First-principles data

Vacancy-assisted copper migration in Al3Ru2 in I4/mmm, No. 139 (on the Ru sublattice, in a pair with one Ru vacancy) was studied in optB86b-vdW on r²SCAN geometries (remark: not checked against measurements), where its solute–vacancy binding energy (positive = attractive) equals 0.33 eV.
Within r²SCAN on HSE06 geometries, substitutional germanium on the zirconium site complexed with substitutional germanium on the zirconium site in monoclinic zirconium(IV) oxide in P2_1/c, No. 14 (charge -1, spin 1/2, about C1 symmetry, nucleus: Zr with 7 O at 2.05 to 2.27 Å, 3.64 Å from the atom with the most spin) (remark: this charge is never the stable one) is found to have a quadrupole interaction constant eQV_zz/h for zirconium-91 of -20.2 MHz and a site spin magnetisation (Voronoi-cell integration) of 0.010 electrons.
subsurface P interstitial at the Si-terminated NbSi2(10-12) surface (1.0 phosphorus atoms per nm², in the most stable of the sites lying 2.15 to 4.3 Å under the surface) was studied in rev-vdW-DF2 (remark: this method missed its lab check on pure metals; metastable, as a structure with a displaced host atom lies over 1 eV lower), where its energy change on absorbing one phosphorus atom from PH3 gas, leaving 3/2 H2 in the gas phase (negative if energy is released) equals 2.33 eV and its E_rel with respect to P_ads equals 3.81 eV.
Within transition-state theory on PBE0-D3(BJ) on r²SCAN+rVV10 geometries, one Kr atom in methyl-terminated OSG (SiCOH) with Me/Si = 1.0 (Si22C22O33H66 cell) (remark: not checked against measurements; the glass is a bond-switching model; uncertain by an order of magnitude or more; a real film may be far more permeable; in some cells the gas only turns or shifts at the saddle, or the top is approximate, as no saddle converged, or what the saddle joins is unconfirmed, or the barrier is only a lower bound for its path, or one of the path's saddles is unconfirmed, so the barrier may be too low) is found to have a common logarithm of the infinite-dilution permeability in mol m⁻¹ s⁻¹ Pa⁻¹ at T = 25 °C (median of 5 supercells) of -20.2, a common logarithm of the infinite-dilution permeability in mol m⁻¹ s⁻¹ Pa⁻¹ at T = 200 °C (median of 5 supercells) of -17.9 and a common logarithm of the infinite-dilution permeability in mol m⁻¹ s⁻¹ Pa⁻¹ at T = 400 °C (median of 5 supercells) of -16.7.
Within PBEsol on r²SCAN geometries, vacancy-assisted calcium migration in zirconium(III) nitride in Fm-3m, No. 225 (on the Zr sublattice, in a pair with one Zr vacancy) (remark: not checked against measurements) is found to have a solute–vacancy binding energy (positive = attractive) of 0.03 eV.
2H-MoSe2:I (P63/mmc, 6.25% Se-site substitution, [I] = 2.0×10²¹ cm⁻³) (bulk layered structure, periodically repeated neutral impurities, r2SCAN+rVV10 lattice of the pure host, spin-orbit coupling not included) was studied in TASK on r²SCAN+rVV10 geometries (remark: not checked against measurements; the sampled k-points may miss some valleys), where its height of the Fermi level above the conduction band bottom in the undoped crystal with the same free-electron density and a uniform neutralising background equals 0.178 eV.
A C atom (bonded to 3 H and Pt; one of 3 alike) of intact adsorbed Pt(MeCp)Me3 on bare Co(0001) (coverage 1.19 per nm²) was studied in r²SCAN ΔSCF on r²SCAN+rVV10 geometries (remark: its lab check passed, but had no case like this; at best metastable, as a reacted form is lower; the hole is probably overscreened in this small cell; a charge-transfer final state, so the main line may lie higher), where its C 1s core-level binding energy (CLBE, Fermi-level reference, aligned to one measured peak) equals 284.33 eV.
A surface O atom (bonded to Si, and to Si of the adsorbate; 0.3 Å below the adsorbate-free surface's top heavy atom) beside the adsorbed product of the step O-SiHMe(OEt)* + O3 → O-SiMe(OEt)(OOOH)* (earlier: SiHMe(OEt)2 binds at O-H and loses OEt as EtOH) on α-cristobalite SiO2(101) surface with 4.9 single silanol groups per nm² (surface coverage 0.61 nm⁻²) was studied in HSE06 ΔSCF on r²SCAN+rVV10 geometries (remark: its lab check passed, but had no case like this; the product may have lower forms), where its O 1s binding energy (referenced to the vacuum level of the adsorbate-free surface, calibrated to one measured line) equals 538.05 eV and its O 1s relative binding energy (substrate line set to zero) equals 0.09 eV.
Within r²SCAN molecular dynamics, one impact of a neutral 50 eV Ar atom on β-Si3N4(0001) surface with 6.0 OH/nm² and 6.0 NH/nm² (incident along the surface normal, path 1.51 Å from H at 1.1 Å above the top and 0.44 Å from H at 0.5 Å above the top, substrate at 0 K, depths relative to the highest host atom, positive downward) (remark: one trajectory, not a mean) is found to have a projectile–nearest-atom separation at 34.1 fs of 1.99 Å, a projectile–nearest-atom separation at 68 fs of 2.27 Å, a projectile–nearest-atom separation at 101.6 fs of 2.09 Å, a projectile–nearest-atom separation at 138.4 fs of 2.78 Å and a projectile–nearest-atom separation at 161.6 fs of 3.15 Å.
Al(CH3CH(CH2)CH3)I2 adsorbed on Al/Cu-terminated θ-CuAl2(101) was studied in rev-vdW-DF2 (remark: some starts fell apart, so it may be short-lived), where its ZPE change on adsorption equals -0.01 eV, its total net Bader charge summed over the adsorbate atoms equals -0.23 e, its Δφ on adsorption at 1.41 nm² per adsorbate equals -0.10 eV and its highest harmonic vibrational frequency of the adsorbate equals 2996 1/cm.
The reaction P=O + HCl → P(Cl)-OH of one molecule with one P=O bond in P-doped silica glass (PSG, atomic P/Si = 1/8, Si32P4O74 supercell) (for one 1.45 Å P=O bond chosen for a low-energy transition state, attacked P bonded to 4 O, double-bonded O to 1 P) was studied in r²SCAN+rVV10 (remark: barely checked against measurements; the glass is a bond-switching model; probably about 0.2 eV too low, to judge by coupled cluster on molecules; the highest of 2 saddles), where its energy of the transition state with respect to the separated reactants (free molecule and glass) equals 0.71 eV and its activation energy relative to the molecule's lowest-energy state next to the bond equals 1.10 eV.
the elementary reaction cyclo[C(CH3)CHCCHCH]_ads → cyclo[C(CH2)CHCCHCH]_ads + H_ads over Al-terminated D023-type ZrAl3(110) was studied in rev-vdW-DF2 (remark: not checked against measurements), where its reaction energy E_rxn, non-interacting separate adsorbates equals 0.25 eV.
C-doped AlP (F-43m, 3.8×10²⁰ cm⁻³, 1.56% of Al sites substituted) (neutral dopants in a periodic supercell, undoped r2SCAN lattice parameters, without SOC) was studied in DFT-r2SCAN (remark: not checked against measurements), where its calculated undoped band-gap energy Eg0 equals 1.933 eV.
A kink in the step along [011] on the (100) surface of Ir in Fm-3m (unreconstructed, from the vicinal (29 -5 3) surface with kinks 10.8 Å apart and terraces 9.8 Å wide, for the Ir atom with 6 neighbours within 3.25 Å) was studied in DFT-PBEsol, where its displacement Δz from the ideal bulk site along the outward normal of the vicinal surface equals -0.20 Å, its mean signed deviation of bond lengths from their bulk values equals -3.6 % and its centre of the occupied d band (εd − EF) equals -2.77 eV.
Within DFT-PBEsol, randomly placed W atoms on Al sites in NiAl in Pm-3m (6.1 per 100 lattice sites, or 12% of the Al sites) is found to have a typical W–W nearest-neighbor distance of 3.56 Å, a typical nearest-neighbor distance from W to Al of 2.85 Å, a typical nearest-neighbor distance from W to Ni of 2.48 Å, a typical Al–Al nearest-neighbor distance of 2.83 Å, a typical nearest-neighbor distance from Al to Ni of 2.47 Å and a typical Ni–Ni nearest-neighbor distance of 2.81 Å.
An O atom (bonded to 1 In, 1 Ga and 1 Zn; 3.28 Å from the defect) at an O vacancy holding two H (charge 0; as two H on metals; the missing O was bonded to 2 In, 1 Ga and 1 Zn; nearest metals In at 2.0 Å, Ga at 2.3 Å, Zn at 2.6 Å, In at 2.6 Å and Zn at 3.5 Å) in amorphous InGaZnO4 of low density (4.75 g/cm³) was studied in DFT-r2SCAN (remark: not checked against measurements; a learned potential made the glass; includes a lasting rearrangement of the glass; with the core hole its sign may differ), where its O 1s XPS binding energy shift (initial-state approximation) referenced to the mean of all O sites in the defect-free film equals 0.39 eV and its initial-state O 1s core-level binding energy shift relative to the same atom in the defect-free structure equals 0.06 eV.
Within CCSD(T) with measured sublimation enthalpies and rev-vdW-DF2's formation energy of the solid, the reaction 2 Ni(CH2CHCH2)Cp(g) + 2 SiH3Cl(g) → Ni2Si(s) + 2 CpH(g) + 2 CH3CHCH2(g) + SiCl2(g) + H2(g) is found to have an enthalpy of reaction at 298 K of -1.42 eV.
CH3CH2OH(ads) → CH2CH2OH(ads) + H(ads) on Me-amd-precovered (2.5 nm⁻²) Rh(111) (1.57 nm² cell, Me-amd: N,N'-dimethylacetamidinate) was studied in RPBE//rev-vdW-DF2 (remark: it binds differently on the clean surface; the clean surface's cell may differ in width), where its ETS(covered) − ETS(clean), both relative to the gas phase equals 0.48 eV.
La on Hf's site next to W on Hf's site in monoclinic HfO2 in P21/c (charge +2, spin 1/2, about C1 symmetry, nucleus: La with 7 O at 2.30 to 2.42 Å, part of the defect, 4.38 Å from the atom with the most spin) was studied in PBEsol on HSE06 geometries (remark: the isotropic part lacks core polarization), where its ¹³⁹La isotropic hyperfine coupling constant equals 88.8 MHz and its b(¹³⁹La) (A∥ = a_iso + 2b) equals 43.2 MHz.
A surface Ta atom (bonded to 2 H and 10 Ta, and to 2 C of the adsorbate; 0.2 Å above the adsorbate-free surface's top heavy atom) beside reacted C2H4 (split into C2H2 (on Ta) and 2 × H (on Ta)) on pristine tantalum (110) substrate (surface coverage 0.81 nm⁻²) was studied in r²SCAN ΔSCF on r²SCAN+rVV10 geometries (remark: other products may be lower), where its Ta 4f7/2 core-level binding energy (CLBE, Fermi-level reference, aligned to one measured peak) equals 22.39 eV, its Ta 4f7/2 relative binding energy (substrate line set to zero) equals 0.82 eV, its initial-state component of the Ta 4f7/2 binding energy shift with respect to the substrate line equals 0.79 eV and its final-state term of ΔEB(Ta 4f7/2) relative to the substrate peak equals 0.03 eV.
gaseous CHCl (name: chloromethylene) was studied in G0W0@ωB97X-D3(BJ)//ωB97X-D3(BJ) (remark: a ground state's spin is unsure), where its binding energy of occupied level 1, counted from the highest, with levels of like energy grouped equals 9.8 eV, its binding energy of occupied level 2, counted from the highest, with levels of like energy grouped equals 13.6 eV, its binding energy of occupied level 3, counted from the highest, with levels of like energy grouped equals 13.9 eV and its binding energy of occupied level 4, counted from the highest, with levels of like energy grouped equals 15.9 eV.
Within ωB97M-V/C-PCM//B3LYP-D4 with no outer waters, the half-reaction [PtCl(OH)4(H2O)]⁻(aq) + 2 H⁺(aq) + 2 e⁻ → [PtCl(OH)2(H2O)]⁻(aq) + 2 H2O (remark: the same calculation in ωB97M-V/SMD missed its lab check) is found to have a standard redox potential (vs. SHE) of 1.08 V.
Within DFT-r2SCAN, substitutional aluminum on the zinc site in cubic zinc monosulfide (charge state +1) is found to have a ⟨q_Bader⟩ over 4 S atoms at 2.3 Å from the defect centre of -1.17 e and a ⟨q_Bader⟩ over 11 Zn atoms at 3.8 Å from the defect centre of 0.94 e.
A self-supporting film (orientation (100), thickness 1.94 nm) of iridium monosilicide in Pnma, No. 62 (slab of 21 atomic planes cleaved to leave Si 1.00 Å above the underlying Ir plane on each face, conduction along [010] at 300 K) was studied in RPBE on rescaled r²SCAN geometries (remark: not checked against measurements), where its ballistic conductance per unit width G/W equals 15.3 G₀/nm, its ballistic conductance per unit cross-sectional area equals 0.606 ×10¹⁵ S/m², its ballistic conductance per area normalized to the bulk value equals 0.897 and its σ/σ_bulk in the constant relaxation time approximation with τ = τ_bulk equals 0.763.
Within transition-state theory on RPBE//r²SCAN+rVV10, the ligand transfer F* + SiHCl(CH3)2 → Cl* + SiHF(CH3)2, which hands Cl to a top Y atom (originally bonded to 3 O and 3 F) on bixbyite-structure Y2O3(111) fluorinated to 3.1 F per nm² (lateral cell area of 1.94 nm²) (remark: r2SCAN+rVV10 missed its lab check on barriers) is found to have a log10 of the rate of passing over the activation barrier in s⁻¹ per available site, gas reactant at 1 Torr, 150 °C of -16.7, a log10 of the rate of passing over the activation barrier in s⁻¹ per available site, gas reactant at 1 Torr, 250 °C of -13.4 and a log10 of the rate of passing over the activation barrier in s⁻¹ per available site, gas reactant at 1 Torr, 350 °C of -11.1.
Within DFT-PBEsol, zincblende ZnO with 2.08% Hf and 2.08% charge-compensating vacancies on the cation sublattice (fully relaxed, single Zn46HfO48 SQS) (remark: not checked against measurements) is found to have a unit-cell edge length a of 4.558 Å.
Within DFT (LDA), lanthanum and hydrogen co-doped monoclinic Hf0.5Zr0.5O2 (P21/c) with cation-site and anion-site dopant fractions of 6.25% and 3.12% respectively (fully relaxed, single Hf15Zr15La2O62H2 SQS) (remark: not checked against measurements) is found to have a tr(ε∞)/3 of 5.16.
Within r²SCAN+rVV10, polar Pca2₁ Hf0.5Zr0.5O2 containing Sr on 6.25% of cation sites together with compensating O-site vacancies on 3.12% of O sites (film orientation (111), biaxial strain 0%, one Hf15Zr15Sr2O62 SQS, switching path: uniform, via Pbcm, oxygen through the cation planes) (remark: not checked against measurements) is found to have a transition-state energy for polarization switching, relative to the initial polar state of 132.8 meV per formula unit, a reaction energy of polarization switching, E_final − E_initial, without dopant rearrangement of 0.6 meV per formula unit, a Ps along c (ΔP/2) of 62.2 μC/cm2 and a spontaneous polarization Ps perpendicular to the film plane of 36.1 μC/cm2.
Within r²SCAN+rVV10, the reaction Se-Se + H2O → Se-OH + H-Se of one molecule with one Se-Se bond in a-As2Se3 (at one 2.46 Å bond picked for a low transition state, with the attacked Se bonded to 1 As and 1 Se, and the leaving Se to 1 As and 1 Se at an angle of 80° to the bond, with the molecule beside it, before it reacts) (remark: a learned potential made the glass) is found to have a net Bader charge of the selenium atom under attack of -0.11 e, a net atomic charge of the leaving Se from Bader analysis of -0.25 e, a Bader charge of the oxygen from the molecule of -1.25 e and a Bader charge on the transferred H atom of 0.60 e.
Within HSE06 on r²SCAN geometries, an H atom (neighbours Ga at 1.64 Å (which has 3 O), In at 1.91 Å (4 O); nearest O at 2.29 and 2.40 Å) at an O vacancy holding one H (charge -1; as H on metal; the missing O was bonded to 1 In and 3 Ga; nearest metals In at 1.5 Å, Ga at 1.7 Å, Ga at 2.1 Å, Ga at 2.7 Å and Ga at 3.0 Å) in amorphous In-Ga oxide (In:Ga = 1:1) (remark: such values missed their lab check, which had only other elements; a learned potential made the glass; metals trap two of the electrons, and in HSE06 such forms are almost never as stable as charge +1; includes a lasting rearrangement of the glass) is found to have a quadrupolar coupling C_Q(²H) of 0.075 MHz and an EFG asymmetry parameter η of 0.40.
4H-SiC(11-20) with 1.9 F per nm² adsorbed onto the initially bare surface (lateral cell area of 1.07 nm²) was studied in HSE06//r²SCAN+rVV10 (remark: r2SCAN+rVV10 missed its lab check on level shifts), where its Ev of the slab's upper half relative to E_vac equals -6.26 eV and its CBM of the slab's upper half vs. vacuum equals -4.88 eV.
Within DFT-r2SCAN, a Ga atom (neighbours O at 1.82, 1.83 and 1.88 Å; H at 1.61 Å; nearest metal Zn at 2.91 Å; 1.61 Å from the defect) at an O vacancy holding two H (charge 0; as two H on metals; the missing O was bonded to 1 Ga and 3 Zn; nearest metals Ga at 1.6 Å, Zn at 2.1 Å, Zn at 2.2 Å, Zn at 2.7 Å and Zn at 3.4 Å) in amorphous In-Ga-Zn-O (In:Ga:Zn = 1:3:6) (remark: such values missed their lab check; a learned potential made the glass) is found to have a ⁷¹Ga C_Q of 8.4 MHz and an EFG asymmetry parameter η of 0.18.